Calculated properties

monoclinic HfO2, N-Sn pair (NO–SnHf), charge +1, on the O site with 3 Hf at 2.04 to 2.14 Å, atom: Hf with 6 O at 2.04 to 2.26 Å and 1 N at 2.20 Å, 2.2 Å from the defect
functional: PBEsol ΔSCF on r2SCAN geometries
remark: such values missed their lab check, which had only other elements; the frozen core may make Hf's shifts 10 to 20% too large
Hf 4f core-level shift relative to the perfect crystal: 0.10 eV

regular Si-O bond near the interface of HfO2/nitrided SiO2 on Si(001), 1.4 Å into the amorphous SiO2 from interface 2, the first interface of SiO2 with HfO2, total charge 0, reaction: among the atoms of Si-O + a free H atom, a step that breaks Hf-O and Hf-O and forms Hf-O, Hf-O, Hf-O and O-H
functional: HISS
remark: one path at one site in one model; a more direct path may be much lower; the path may cross electronic states; may include a change elsewhere in the stack; not checked against measurements
forward barrier height: 1.17 eV

the gas-phase ligand exchange Cu(P(CH3)3)(acac) + SiH3N(CH3)2 → Cu(N(CH3)2)(P(CH3)3) + SiH3OC(CH3)(CHC(CH3)(O)), acac: acetylacetonate
functional: ωB97X-D3(BJ)
molar activation entropy from infinitely separated reactants along the singlet reaction path at 1 bar and 298 K: -200.5 J/(mol K)
ΔZPE‡ (singlet, relative to separated reactants): 6.3 kJ mol⁻¹

F-terminated Si(100)-(2×1) (one F per dimer atom), one impact of a neutral 50 eV Ar atom, incident at 75° from the normal, on a line that passes 0.63 Å from F 1.5 Å above the top and 1.83 Å from F 1.5 Å above the top, slab at 0 K
functional: r2SCAN molecular dynamics
remark: not checked against measurements; an atom too slow to escape was removed all the same; one trajectory, not a mean
number of the slab's original bonds that stay broken between surviving atoms after relaxing: 2
bond formation count in the slab between the remaining atoms, after relaxing: 2